Computed values

crystal, case, functional, remark, result
"SiO2(101) (α-cristobalite, 4.9 single silanols/nm²)", "band of the O-H stretch of weakly hydrogen-bonded OH bonded to Si (the higher in wavenumber of 2 such; 3 modes per cell) at the reacting site after the step O-SiMe3* + [AlMe2(OiPr)]2 → O-Al2Me3(OiPr)2* + SiMe4 (earlier: SiMe3(NMe2) binds at O-H and loses NMe2 as HNMe2), 1.6 nm² surface cell", r2SCAN+rVV10, the product may have lower forms, average length of the bonds undergoing the stretching vibration 0.965 Å; Cartesian IFC between the bonded atoms in the bond direction 48.4 eV/Å²; r(H···C/O) hydrogen bond 2.44 Å
pristine (0001) face of beta-Si3N4, "band of the C-H stretch of CH3 bonded to Si (the higher in wavenumber of 2 such; one mode per cell) at the reacting site after the step SiMe3(NMe2) → SiMe3* + NMe2*, 1.5 nm² surface cell", DFT (PBEsol), the product may have lower forms, average length of the bonds undergoing the stretching vibration 1.099 Å
amorphous InGaZnO4 surface with 6.9 OH groups per nm², "band of the symmetric N-C stretch of CH2 bonded to C and N (mixed with the C-C stretch of CH3 bonded to C; rock of CH3 bonded to C; the higher in wavenumber of 2 such; one mode per cell) at the reacting site before the step O-H* + O-SiH2(NEt2)* → (O)2SiH2* + HNEt2 (earlier: SiH2(NEt2)2 binds at O-H and loses NEt2 as HNEt2), 1.2 nm² surface cell", r2SCAN+rVV10, "one small patch, and a learned potential made the glass", average length of the bonds undergoing the stretching vibration 1.472 Å; Cartesian IFC between the bonded atoms in the bond direction 17.3 eV/Å²; proportion of the band due to the named motion 31 %